[r2SCAN] monoclinic hafnia (#14), Zr–N complex (Zr_Hf–N_i), charge +1 (remark: such values missed their lab check): initial-state E_B(defective) − E_B(pristine) for O 1s, averaged over 2 atoms 1.5 Å from the defect center = 2.42 eV, initial-state O 1s BE shift vs. pristine bulk (one atom, 2.3 Å from defect center) = 0.23 eV, initial-state O 1s BE shift vs. pristine bulk (one atom, 2.4 Å from defect center) = 0.43 eV, initial-state O 1s BE shift vs. pristine bulk (one atom, 2.5 Å from defect center) = 0.26 eV, initial-state O 1s BE shift vs. pristine bulk (one atom, 3.0 Å from defect center) = 0.38 eV, initial-state O 1s core-level binding energy shift relative to pristine bulk for an atom 3.1 Å from the defect center (3rd highest value among 3 inequivalent site types at that distance) = 0.09 eV
[r2SCAN] baddeleyite (zirconium dioxide), Hf–Hf complex (Hf_Zr–Hf_Zr), charge 0 (remark: such values missed their lab check): initial-state E_B(defective) − E_B(pristine) for O 1s, averaged over 2 atoms 1.3 Å from the defect center = -0.03 eV, initial-state E_B(defective) − E_B(pristine) for O 1s, averaged over 2 atoms 2.8 Å from the defect center = -0.02 eV, initial-state E_B(defective) − E_B(pristine) for O 1s, averaged over 2 atoms 2.9 Å from the defect center = -0.01 eV, initial-state E_B(defective) − E_B(pristine) for O 1s, averaged over 2 atoms 3.1 Å from the defect center = 0.02 eV, initial-state E_B(defective) − E_B(pristine) for O 1s, averaged over 2 atoms 3.3 Å from the defect center = -0.04 eV, initial-state E_B(defective) − E_B(pristine) for O 1s, averaged over 2 atoms 3.9 Å from the defect center = -0.02 eV